Simulation summary

Fe4CoNiB4 [C2/m]; r2SCAN (remark: doubtful: the cell and its end members may not have kept one structure); energy of mixing from Fe2NiB2 and Fe2CoB2 in the Cmmm structure: -7.575 meV/atom
SrInP [P3m1], in the unit cell of SrInAs; LDA; theoretical band gap: 0.6 eV
NaRbS [P4_2/mmc]; evGW0@r2SCAN; theoretical band gap: 3.4 eV
Sn2Si3C4Ge [P3m1], ε_[11-20] = -0.5%, uniaxial; LAK; density of states within about 0.2 eV of the Fermi level: 0.083 states/eV per atom
MgZn5S2Se2Te2 [C2]; r2SCAN; volume: 24 Å³/atom
B2Si3GeP2 [C2]; PBEsol; energy of formation: -0.1 eV/atom
WMo2S2Se4 [Cm], -1.2% uniaxial strain along [010]; GFN1-xTB (tight binding); lowest optical phonon at the zone centre (negative if imaginary): 82.28 cm⁻¹
KLi4NBr2 [R-3m]; MACE-MPA-0 (machine-learned potential); elastic constant C44: 25.97 GPa; Poisson's ratio (Hill average): 0.242; longitudinal speed of sound in a polycrystal: 4.573 km/s; transverse speed of sound in a polycrystal: 2.669 km/s; elastic Debye temperature: 335.8 K
RbCsHg2As2 [P-3m1]; r2SCAN; energy of formation: -0.5 eV/atom
Li2In2S3Se [C2]; r2SCAN; lowest optical phonon at the zone centre (negative if imaginary): 80.41 cm⁻¹
SrCdIn2Sn [I4mm]; SevenNet-0 (machine-learned potential); volume: 30 Å³/atom
Y4Ag3AuTe2 [Imm2]; HSE06; energy of formation: -0.8 eV/atom